Computed values

Calculations on Nd4O4Se3 (Amm2) with r2SCAN meta-GGA yield a density of 6.59 g/cm³ and an energy above competing phases of -19 meV/atom. Experiment gives it a density of 6.86 g/cm³ (X-ray density).
With r2SCAN meta-GGA, we obtain for Rb2MoO4 (P21/c) a density of 3.83 g/cm³, an energy above competing phases of 5 meV/atom and a cohesive energy of 4.91 eV/atom. As measured, Rb2MoO4 (C2/m) has a density of 3.85 g/cm³.
Calculations on MgIrGa (Pnma) with r2SCAN meta-GGA yield a density of 9.68 g/cm³, an energy above competing phases of 25 meV/atom, a cohesive energy of 4.39 eV/atom and a states at Fermi level of 0.37 per eV per atom.
Calculations on PbCu2SiS4 (P3121) with r2SCAN meta-GGA yield a density of 5.11 g/cm³, an energy above competing phases of 16 meV/atom and a cohesive energy of 3.96 eV/atom. Experimentally, PbCu2SiS4 (α, trigonal) has a density of 5.0664 g/cm³ (calculated from X-ray cell).
Calculations on TbNi4In (F-43m) with r2SCAN meta-GGA yield a density of 9.91 g/cm³, an energy above competing phases of -24 meV/atom and a states at Fermi level of 0.68 per eV per atom.
Calculations on LaRhIn2 (Cmcm) with r2SCAN meta-GGA yield a density of 8.43 g/cm³, an energy above competing phases of -47 meV/atom, a cohesive energy of 4.31 eV/atom and a states at Fermi level of 0.40 per eV per atom.
With r2SCAN meta-GGA, we obtain for Tb3Ni4Cd2 (Immm) a density of 8.99 g/cm³, an energy above competing phases of 20 meV/atom and a states at Fermi level of 0.73 per eV per atom.
Calculations on tetragonal Mo2B with r2SCAN meta-GGA yield a density of 9.24 g/cm³, an energy above competing phases of 24 meV/atom, a cohesive energy of 6.14 eV/atom and a states at Fermi level of 0.66 per eV per atom. In experiments on it, the density is 9.1 g/cm³.
Calculations on Ba3PbNd8Pd4O20 (P1) with r2SCAN meta-GGA yield a density of 7.72 g/cm³ and an energy above competing phases of 21 meV/atom.
With r2SCAN meta-GGA, we obtain for tetragonal ThAs2 a density of 8.73 g/cm³, an energy above competing phases of 15 meV/atom, a cohesive energy of 5.10 eV/atom and a states at Fermi level of 0.30 per eV per atom.
Calculations on SrTiRh (P4/nmm) with r2SCAN meta-GGA yield a density of 5.00 g/cm³, a cohesive energy of 4.43 eV/atom and a states at Fermi level of 0.989 per eV per atom.
Calculations on Zr2TlN (R-3m) with r2SCAN meta-GGA yield a density of 9.34 g/cm³, an energy above competing phases of 27 meV/atom, a cohesive energy of 5.65 eV/atom and a states at Fermi level of 0.55 per eV per atom. In experiments on Zr2TlN (M2AX (211 MAX phase), P63/mmc), the density is 9.6 g/cm³ (theoretical density from lattice parameters).